Computed values

DFT-r2SCAN predicts that GdZn7TiV15O48 (P1) has a mean atomic volume of 11.2 Å^3/atom.